Computed values

PET-OMAD-S (machine-learned potential) gives ScSbSTe$_{2}$ (Cm, monoclinic) a formation energy of -0.77 eV per atom. WC gives HfZrO$_{4}$ (Cmmm, orthorhombic) (remark: doubtful: it includes the strain energy of another functional's geometry) a formation energy of -3.49 eV per atom. WC gives Ti2MoN3 (P-3m1) a formation energy of -1.66 eV per atom. PBE gives ZrNb$_{2}$N$_{3}$ (P-3m1, trigonal) a formation energy of -1.26 eV per atom.